Task: estimate the r2SCAN result for dissolved Sn in WC (P-6m2) (rich limits set by the pure elements or spontaneous vacancies, ignoring other compounds) (remark: this method missed its lab check).
Answer: activation energy for W-vacancy-mediated diffusion at equilibrium under W-rich conditions, referenced to the most stable site 9.77 eV and equilibrium Ea for W-vacancy-assisted diffusion from the ground-state site, C-rich 9.31 eV